Compound & Space group & Case & Method & Remark & Result \\
\hline
C4H4N8O2 & P21/c & at 4.5 GPa & LDA & - & calculated smallest direct gap 2.083 eV \\
Ca2InLaSi & I4mm & -1.5% biaxial strain in the (001) plane & rVV10 & - & volume 28.9 Å³ per atom \\
LiMoOP & Pmma & +2.4% biaxial strain in the (100) plane & OFR2 & - & density of states within about 0.2 eV of the Fermi level 0.653 states/eV per atom; energy relative to the unstrained cell 8.681 meV/atom; mean in-plane stress, positive in tension 3.852 GPa \\
Ba2CoNPt & P4/mmm & at 6 GPa & r2SCAN & - & net magnetic moment 0.00 μB per atom \\
Ba2BiCu2OP & Cm & - & r2SCAN & - & mean distance from the Cu site to its first shell of neighbours 2.094 Å \\
F6Mg2Pb & P-31m & - & HSE06 & - & calculated smallest direct gap 6.843 eV; shear modulus (Hill average) 31.29 GPa; Young's modulus (Hill average) 82.14 GPa; elastic constant C11 123.4 GPa; elastic constant C12 56.46 GPa; elastic constant C13 53.78 GPa \\
AuCl6Cs2H & I4/mmm & - & PET-OMat-S (machine-learned potential) & - & elastic constant C11 11.50 GPa; elastic constant C12 11.77 GPa; elastic constant C13 3.94 GPa; elastic constant C33 17.30 GPa; elastic constant C44 -0.17 GPa \\
CoMn5Pt6 & Cmmm & - & r2SCAN & - & density of states within about 0.4 eV of the Fermi level 0.494 states/eV per atom; spin polarisation near the Fermi level -4.50 %; largest spin moment on one atom 3.975 μB \\
CrO12W3 & Cm & at 20 GPa & HSE06 & - & calculated smallest direct gap 2.174 eV \\
CuAlTe2 & I-42d & +3% biaxial strain in the (001) plane & r2SCAN & - & mean electron effective mass 0.13 electron masses \\
GeNa2SSe2 & Cmc21 & - & PET-MAD-S 1.6 (machine-learned potential) & - & formation energy -0.92 eV per atom \\
AgBi4CuIn2 & P3m1 & - & PBEsol & - & volume 26.7 Å³ per atom \\
MgCu2-type Al2Pu & - & - & WC & not the ground state & net magnetic moment 1.83 μB per atom \\
MgSiSe3 & C2/c & - & r2SCAN & - & mean electron effective mass 0.27 electron masses \\
Ca2Fe2N3 & C2/m & - & PBEsol & - & density of states within about 0.2 eV of the Fermi level 0.608 states/eV per atom \\
O5Ti4 & I4/m & -2% biaxial strain in the (100) plane & PBEsol+DMFT & - & largest lasting moment of a d shell in the paramagnet 0.191 μB; largest instantaneous moment of a d shell 1.431 μB; mass enhancement of the quasiparticles 1.330 \\